At the r2SCAN level, the V_O–Sc_Hf pair in baddeleyite-type hafnium(IV) oxide (O site in a shell of 3 Hf, mean radius 2.08 Å, charge states +1 and 0 with net moments of 0 μB and 1 μB respectively, the 0 state being metastable) (remark: this method missed its lab check) shows a transition level above valence band (+1/0) of 3.27 eV and a transition level below conduction band (+1/0) of 1.31 eV.